ZnS in F-43m, slip by 1/2[1-10] on (111), in the shuffle set, with 10×10²⁰ free holes per cm³; r²SCAN (remark: not checked against measurements); unstable stacking fault energy (relaxed only along the normal) 945 mJ/m²; fraction of the slip at the energy's maximum (relaxed only along the normal) 0.5; greatest restoring stress (relaxed only along the normal) 8.40 GPa